First-principles data

rhombohedral Hg₄MgSe₃Te₂ in R3m, no. 160 by PET-OMat-S (machine-learned potential) → lowest optical phonon at the zone centre (negative if imaginary) 15.49 cm⁻¹